Simulation summary

Within PET-OMat-S (machine-learned potential), tetragonal Al3Fe4Mn (P4/mmm) is found to have a polycrystalline shear modulus in the Voigt-Reuss-Hill approximation of 96.39 GPa, a VRH-averaged elastic modulus E of 244.1 GPa, a C11 of 247.8 GPa, a C12 of 146.0 GPa, a C13 of 134.7 GPa and a C33 of 241.2 GPa.
Within PET-OMAD-S (machine-learned potential), orthorhombic InIr2Ca2 (Immm) is found to have a polycrystalline shear modulus in the Voigt-Reuss-Hill approximation of 36.81 GPa, a VRH-averaged elastic modulus E of 96.93 GPa, a VRH Poisson's ratio of 0.317, a longitudinal sound speed in the polycrystalline material of 3.921 km/s, a polycrystalline transverse sound velocity of 2.032 km/s and a Debye temperature derived from elastic moduli of 243.2 K.
MgYNO (Pca21) (on the lattice of MgLaNO) was studied in GGA-PBEsol, where its polycrystalline shear modulus in the Voigt-Reuss-Hill approximation equals 30.17 GPa, its VRH-averaged elastic modulus E equals 73.73 GPa, its VRH Poisson's ratio equals 0.222, its longitudinal sound speed in the polycrystalline material equals 4.684 km/s and its polycrystalline transverse sound velocity equals 2.801 km/s.
Within EAM (force field), orthorhombic Mg3Ti5 (Cmmm) is found to have a polycrystalline shear modulus in the Voigt-Reuss-Hill approximation of 29.55 GPa, a VRH-averaged elastic modulus E of 81.03 GPa, a VRH Poisson's ratio of 0.371, a longitudinal sound speed in the polycrystalline material of 6.555 km/s, a polycrystalline transverse sound velocity of 2.967 km/s and a Debye temperature derived from elastic moduli of 371.3 K.
Within SevenNet-l3i5 (machine-learned potential), tetragonal Rb2TeO2F4 (I4/m) is found to have a polycrystalline shear modulus in the Voigt-Reuss-Hill approximation of 5.97 GPa, a VRH-averaged elastic modulus E of 14.93 GPa, a C11 of 15.88 GPa, a C12 of 5.77 GPa, a C13 of 6.41 GPa and a C33 of 21.95 GPa.
monoclinic ZnCu2SiS3Te (Cc) was studied in PET-OMat-S (machine-learned potential), where its polycrystalline shear modulus in the Voigt-Reuss-Hill approximation equals 27.36 GPa, its VRH-averaged elastic modulus E equals 71.90 GPa, its Γ-point frequency of the computational cell's topmost phonon branch equals 451.9 1/cm, its ΔE relative to the Cm ordered structure (50% unlike pairs) equals 22.07 meV per atom, its VRH Poisson's ratio equals 0.314 and its longitudinal sound speed in the polycrystalline material equals 4.728 km/s.
orthorhombic InMg3Te4 (Cmmm) was studied in PET-OMat-S (machine-learned potential), where its polycrystalline shear modulus in the Voigt-Reuss-Hill approximation equals 25.33 GPa, its VRH-averaged elastic modulus E equals 63.66 GPa, its VRH Poisson's ratio equals 0.257, its longitudinal sound speed in the polycrystalline material equals 3.861 km/s, its polycrystalline transverse sound velocity equals 2.208 km/s and its Debye temperature derived from elastic moduli equals 240.8 K.
trigonal Bi3Al2Ga (P3m1) (fixed GaAl2Sb3 cell) was studied in PET-OMat-S (machine-learned potential), where its polycrystalline shear modulus in the Voigt-Reuss-Hill approximation equals 20.22 GPa, its VRH-averaged elastic modulus E equals 54.57 GPa, its C11 equals 93.04 GPa, its C12 equals 47.12 GPa, its C13 equals 41.36 GPa and its C33 equals 98.16 GPa.
trigonal In6Sr2Si (P-3m1) was studied in MACE-MPA-0 (machine-learned potential), where its polycrystalline shear modulus in the Voigt-Reuss-Hill approximation equals 9.93 GPa, its VRH-averaged elastic modulus E equals 27.22 GPa, its C11 equals 45.76 GPa, its C12 equals 26.74 GPa, its C13 equals 30.64 GPa and its C33 equals 50.87 GPa.
tetragonal Ni5Pt3 (P4/mmm) was studied in PET-OMat-S (machine-learned potential), where its polycrystalline shear modulus in the Voigt-Reuss-Hill approximation equals 85.95 GPa, its VRH-averaged elastic modulus E equals 226.9 GPa, its C11 equals 341.5 GPa, its C12 equals 138.0 GPa, its C13 equals 173.6 GPa and its C33 equals 246.9 GPa.
tetragonal Al5Cu3Ru (I-4m2) was studied in PET-OMat-S (machine-learned potential), where its polycrystalline shear modulus in the Voigt-Reuss-Hill approximation equals 33.59 GPa, its VRH-averaged elastic modulus E equals 91.39 GPa, its C11 equals 137.0 GPa, its C12 equals 102.4 GPa, its C13 equals 88.00 GPa and its C33 equals 152.4 GPa.
CaScSb2 (I4/mmm) was studied in PET-OMAD-S (machine-learned potential), where its polycrystalline shear modulus in the Voigt-Reuss-Hill approximation equals 25.29 GPa, its VRH-averaged elastic modulus E equals 62.62 GPa, its C11 equals 72.86 GPa, its C12 equals 30.77 GPa, its C13 equals 23.03 GPa and its C33 equals 61.63 GPa.